First-principles data

Crystal & System & Method & Remark & Dissociation energy at 0 K [eV] \\
\hline
gas-phase dissociation iPr-amd → CH3CHNC(CH3)NCH(CH3)2 + CH3 & parent molecule: the neutral radical of the N,N'-diisopropylacetamidinato ligand & PBE0-D3(BJ)//ωB97X-D3(BJ) & not checked against measurements & 1.18 \\
gas-phase HC3N fragmentation yielding C2H and CN & parent molecule: cyanoacetylene & CCSD(T)//ωB97X-D3(BJ) & not checked against measurements & 6.49 \\
the gas-phase dissociation WCl5(NH2) → WCl5 + NH2 & - & PBE0-D3(BJ)//ωB97X-D3(BJ) & not checked against measurements & 2.25 \\
gas-phase AsO2Br fragmenting into AsO2 and atomic bromine & - & CCSD(T)//ωB97X-D3(BJ) & not checked against measurements & 2.11 \\
gas-phase dissociation Te(NMe2)(OH) → Te(OH) + NMe2 & - & ωB97M-V//ωB97X-D3(BJ) & not checked against measurements & 1.94 \\
gas-phase RuOBr3 fragmenting into RuOBr2 and atomic bromine & - & ωB97M-V//ωB97X-D3(BJ) & not checked against measurements; a ground state's spin is unsure & 1.66 \\
the gas-phase dissociation YF2 → YF + F & - & B2GP-PLYP-D3(BJ)//ωB97X-D3(BJ) & not checked against measurements & 6.26 \\
gas-phase dissociation InEtCl → InEt + Cl & - & ωB97M-V//ωB97X-D3(BJ) & not checked against measurements & 2.90 \\
gas-phase HfF2(NH2) fragmenting into HfF(NH2) and atomic fluorine & - & CCSD(T)//ωB97X-D3(BJ) & not checked against measurements; the spin-orbit correction may lower a closed shell slightly too much & 6.60 \\
the gas-phase dissociation BBr3 → BBr2 + Br & - & ωB97M-V//ωB97X-D3(BJ) & not checked against measurements & 4.25 \\
the gas-phase dissociation HfClBr2 → HfBr2 + Cl & - & PBE0-D3(BJ)//ωB97X-D3(BJ) & not checked against measurements & 5.23 \\
gas-phase Si(CF3)Cl2 fragmentation yielding SiCl2 and CF3 & - & B2GP-PLYP-D3(BJ)//ωB97X-D3(BJ) & not checked against measurements & 1.69 \\
gas-phase dissociation SiCpF2 → SiF2 + Cp & - & r2SCAN-D4//ωB97X-D3(BJ) & not checked against measurements & 1.20 \\
gas-phase dissociation AlCl2(NMe3) → AlCl(NMe3) + Cl & - & r2SCAN-D4//ωB97X-D3(BJ) & not checked against measurements & 4.08 \\
gas-phase dissociation TaO(OMe)2 → TaO(OMe) + OCH3 & - & PBE0-D3(BJ)//ωB97X-D3(BJ) & not checked against measurements & 4.92 \\
gas-phase dissociation InCl3(thf) → InCl2(thf) + Cl & thf: tetrahydrofuran & PBE0-D3(BJ)//ωB97X-D3(BJ) & not checked against measurements & 3.91 \\
gas-phase dissociation SiMe(NMe2)2 → SiMe(NMe2) + NMe2 & - & CCSD(T)//ωB97X-D3(BJ) & not checked against measurements & 2.22 \\
vapor-phase Rh(PH3) splitting into one rhodium atom and PH3 & - & CCSD(T)//ωB97X-D3(BJ) & not checked against measurements; a ground state's spin is unsure; an atom's spin-orbit lowering may be too small & 1.84 \\
gas-phase CF2BrCF2Br fragmenting into CF2BrCF2 and atomic bromine & parent molecule: 1,2-dibromotetrafluoroethane & CCSD(T)//ωB97X-D3(BJ) & not checked against measurements & 2.86 \\
gas-phase dissociation CoCp(CO)2 → Co(CO)2 + Cp & - & r2SCAN-D4//ωB97X-D3(BJ) & not checked against measurements & 3.78 \\
gas-phase RuF2(OH) fragmentation yielding RuF2 and OH & - & ωB97M-V//ωB97X-D3(BJ) & not checked against measurements & 2.41 \\
gas-phase SiH3(NCO) fragmenting into SiH2(NCO) and atomic hydrogen & - & ωB97M-V//ωB97X-D3(BJ) & not checked against measurements & 3.93 \\
the gas-phase dissociation Mo(Me-amd)2 → Mo(Me-amd) + Me-amd & Me-amd: N,N'-dimethylacetamidinato & PBE0-D3(BJ)//ωB97X-D3(BJ) & not checked against measurements & 4.73 \\
gas-phase MoFCl3 fragmenting into MoCl3 and atomic fluorine & - & r2SCAN-D4//ωB97X-D3(BJ) & not checked against measurements & 4.87 \\